{"formula": "low-density a-InGaZnO₄ (ρ = 4.75 g/cm³)", "case": "Zn atom (neighbours O at 1.85, 1.96 and 2.03 Å; H at 1.71 Å; nearest metal Zn at 2.50 Å; 1.71 Å from the defect) at an O vacancy holding two H (charge 0; as two H on metals; the missing O was bonded to 1 In and 3 Zn; nearest metals Zn at 1.9 Å, In at 2.0 Å, Zn at 2.1 Å, Zn at 2.9 Å and Zn at 3.1 Å)", "xc": "LAK ΔSCF on r2SCAN geometries", "remark": "not checked against measurements; a learned potential made the glass", "Zn 2p core-level binding energy shift relative to the Zn average in the defect-free film [eV]": -0.54}